{"formula": "hydroxylated (1-102) surface of α-Al2O3 with OH coverages of 4.1 nm⁻² (terminal) and 4.1 nm⁻² (bridging)", "case": "C atom (bonded to H, N and C; one of 2 alike) of intact adsorbed pyridine, adsorbate coverage of 0.82 per nm²", "xc": "r2SCAN ΔSCF on r2SCAN+rVV10 geometries", "C 1s core-level binding energy (CLBE, from the surface's pre-adsorption vacuum level, aligned to one measured peak) [eV]": 290.71}
{"formula": "single cobalt atom substituted into the copper lattice 1.8 Å beneath the (100) face", "xc": "rev-vdW-DF2", "remark": "a lower magnetic state may have been missed", "Δz of Co from the topmost clean-surface atoms (positive outward) [Å]": -1.74, "Co offset from the lattice site [Å]": 0.01, "distance from the cobalt atom to its nearest copper neighbor [Å]": 2.49, "Co Bader charge [e]": 0.00, "greatest distance moved by a host atom [Å]": 0.02}
{"formula": "3C-SiC", "case": "B-Al pair (B_{C}–Al_{Si}), 3C polytype, charge -1, spin 1/2, about C3v symmetry, nucleus: B with 3 Si at 1.91 Å and 1 Al at 2.13 Å, part of the defect and with the most spin", "xc": "HSE06 hybrid DFT", "remark": "in a test radical the isotropic part was over 25% off the all-electron value", "smallest-magnitude ¹¹B A-tensor principal component [MHz]": -11.3, "boron-11 HFC principal value (second largest in magnitude) [MHz]": -11.3, "¹¹B hyperfine tensor eigenvalue of largest magnitude [MHz]": 82.8, "core-polarization contribution to the ¹¹B isotropic hyperfine coupling constant [MHz]": -40.9}
{"formula": "Si(110) with H termination away from the reaction site", "case": "reaction Cl* + H* → HCl(g) (recombinative desorption) at two top atoms that face each other across a trough (Ge-Cl and Ge-H), 1.25 nm² supercell", "xc": "HSE06-D3(BJ)//r2SCAN+rVV10", "remark": "not checked against measurements", "ΔE to the non-interacting products (reaction energy) [eV]": 2.45}
{"formula": "reaction Mo((CH3)3CN)2(N(CH3)2)2* → Mo(CH3C(CH2)(CH3)N)((CH3)3CN)(N(CH3)2)2* + H* on Si-terminated tetragonal MoSi2(112) precovered with 2.4 N(CH3)2 per nm²", "case": "supercell area of 1.65 nm²", "xc": "rev-vdW-DF2", "remark": "this method missed its lab check on clean surfaces' barriers; the layer rearranges into a higher form than its reference, and a lower one may exist", "activation energy (E_a) relative to the adsorbed reactant state [eV]": 1.77, "transition-state level on the energy profile, with the gas-phase reactant as zero [eV]": -0.41}
{"formula": "clean β-Si3N4(0001) surface", "case": "surface N atom (bonded to 2 Si, and to Ta of the adsorbate; level with the adsorbate-free surface's top heavy atom) beside intact adsorbed Ta(NMe2)5, adsorbate coverage of 0.67 per nm²", "xc": "r2SCAN ΔSCF on r2SCAN+rVV10 geometries", "remark": "its lab check passed, but had no case like this; the surface is metastable, as it has a lower form; at best metastable, as a reacted form is lower", "N 1s core-level binding energy (CLBE, from the surface's pre-adsorption vacuum level, aligned to one measured peak) [eV]": 402.59, "N 1s relative binding energy (substrate line set to zero) [eV]": -0.05, "initial-state contribution to the N 1s core-level shift relative to the substrate peak [eV]": 0.49, "final-state contribution to the N 1s core-level shift relative to the substrate peak [eV]": -0.54}
{"formula": "SiO2/4H-SiC(11-20) stack", "case": "Si atom (bonded to 2 O at 1.74 to 1.96 Å, 2 C at 1.93 to 1.99 Å and 1 Si at 2.38 Å; 1.7 Å from the defect's centre; 0.5 Å into the 4H-SiC from the interface) at a C vacancy (charge 0; 0.8 Å into the 4H-SiC from the interface) in a stack", "xc": "r2SCAN ΔSCF on HSE06 geometries", "remark": "atoms' shifts narrowly missed their lab check; one small model of the interface; atoms move off their sites; the frozen core made Si's shifts 12% too large in test molecules", "Si 2p CLS vs. the mean BE inside defect-free 4H-SiC [eV]": 0.66}
{"formula": "homogeneous gas reaction in which ReF6 and Al(CH3)2Cl swap ligands to yield ReClF5 and Al(CH3)2F", "xc": "PW6B95-D3(BJ)//ωB97X-D3(BJ)", "remark": "not checked against measurements; strong spin-orbit coupling is left out", "ΔH of reaction at 298 K [kJ mol⁻¹]": -19.7}
{"formula": "monoclinic ZrO2", "sg": "P21/c", "case": "Ag on Zr's site, charge +2, spin 1/2, about C1 symmetry, nucleus: O with 1 Ag at 2.10 Å and 3 Zr at 2.24 to 2.57 Å, 2.57 Å from the atom with the most spin", "xc": "PBEsol on HSE06 geometries", "remark": "a lower, rearranged state exists", "¹⁷O Fermi contact term [MHz]": -8.30, "A_dip(¹⁷O) (A∥ = A_iso + 2A_dip) [MHz]": -11.8, "¹⁷O nuclear quadrupole coupling e²Qq/h [MHz]": -7.08, "∫(ρ↑ − ρ↓) dV over the atom's Voronoi cell [electrons]": 0.081}
{"formula": "O vacancy near the interface of an amorphous SiO2 layer on a MoS2 monolayer", "case": "3.2 Å into the amorphous SiO2 from interface 1, total charge +1, reaction: Si-H-Si → Si-Si + H on a nearby anion", "xc": "r2SCAN+rVV10 + transition-state theory with a kT/h prefactor", "remark": "one path at one site in one model; the products have a lower arrangement; not checked against measurements", "log10(k_reverse [s⁻¹]) at 125 °C, incl. ZPE": -6.8, "log10(k_reverse [s⁻¹]) at 400 °C, incl. ZPE": 1.5}
{"formula": "amorphous Ga-Zn-O with Ga:Zn = 2:1", "case": "O atom (bonded to 3 Ga and 1 Zn; 2.69 Å from the defect) at an O vacancy (charge 0; the missing O was bonded to 2 Ga and 1 Zn; nearest metals Ga at 1.4 Å, Ga at 1.5 Å, Zn at 2.1 Å, Zn at 3.1 Å and Ga at 3.1 Å)", "xc": "r2SCAN meta-GGA", "remark": "not checked against measurements; a learned potential made the glass; with the core hole its sign may differ", "initial-state O 1s binding energy relative to the average for oxygen in the defect-free film [eV]": 0.27, "initial-state O 1s core-level binding energy shift relative to the same atom in the defect-free structure [eV]": -0.15}
{"formula": "H2O2* → 2 OH* on Cp-precovered Ir(111) (1.9 Cp/nm²)", "case": "supercell area of 1.61 nm²", "xc": "harmonic transition-state theory on rev-vdW-DF2", "remark": "this method missed its lab check on clean surfaces' barriers; the layer has a lower arrangement that the search missed", "base-10 logarithm of the forward reaction rate constant in s⁻¹ at 200 °C": 12.7, "base-10 logarithm of the forward reaction rate constant in s⁻¹ at 300 °C": 12.8, "base-10 logarithm of the forward reaction rate constant in s⁻¹ at 400 °C": 12.8, "lg(k_rev/s⁻¹) at 300 °C, site-normalised, unit coverages": -9.3}
{"formula": "the reaction SiH2I2* → SiH2I* + I* on Si-terminated NbSi2(10-12) precovered with 13.7 Si per nm²", "case": "1.53 nm² cell", "xc": "rev-vdW-DF2", "remark": "this method missed its lab check on clean surfaces' barriers; the layer has a lower arrangement that the search missed", "activation energy (E_a) relative to the adsorbed reactant state [eV]": 0.20, "transition-state level on the energy profile, with the gas-phase reactant as zero [eV]": -0.46}
{"formula": "MgZnO2", "sg": "Pmc21", "case": "Ca on Zn's site, an ordered alloy", "xc": "DD-RSH-CAM", "remark": "this charge state isn't settled", "d_min(Ca–O), q = +2 [Å]": 2.11, "magnitude of the Ca displacement from its lattice site for defect charge +2 [Å]": 0.51, "d_min(Ca–O), q = 0 [Å]": 2.17, "magnitude of the Ca displacement from its lattice site for defect charge 0 [Å]": 0.07}
{"formula": "a-InGaZnO4 at a low density of 4.75 g/cm³", "case": "In atom (bonded to 4 O and 1 H; to 5 O without the defect; 2.26 Å from the defect) at an O vacancy holding one H (charge +1; as H on metal; the missing O was bonded to 2 In and 1 Ga; nearest metals Ga at 1.7 Å, In at 2.2 Å, In at 2.3 Å, Ga at 3.0 Å and Zn at 3.1 Å)", "xc": "r2SCAN meta-GGA", "remark": "not checked against measurements; a learned potential made the glass; without the cell's charged background, about 0.2 eV higher per unit of positive charge; with the core hole its sign may differ", "initial-state In 1s binding energy relative to the average for indium in the defect-free film [eV]": 0.41, "initial-state In 1s core-level binding energy shift relative to the same atom in the defect-free structure [eV]": 0.61}
{"formula": "hydroxylated monoclinic HfO2(001) slab carrying 7.6 bridging OH groups per square nanometer", "case": "band of the antisymmetric Hf-O stretch of OH bonded to two Hf (mixed with the symmetric Hf-O stretch of OH bonded to two Hf; 2 modes per cell) at the reacting site before the step O-H* + HfCl4 → O-HfCl3* + HCl, 1.1 nm² surface cell", "xc": "r2SCAN+rVV10", "remark": "less sure, as it couples to atoms that were held", "relative contribution of the named vibration to the band [%]": 48}